crystal & symmetry & system & method & total spin moment m_s of the cell [Bohr magnetons] & maximum local spin moment [Bohr magnetons] \\
\hline
triclinic HfAt4 & P-1 & neutral V_At (1-fold site), supercell of 30 atoms & rVV10 & 1 & 0.291 \\
InS & Pnnm & Ti substituting for In, 25% Ti & LDA & 0.976 & 0.574 \\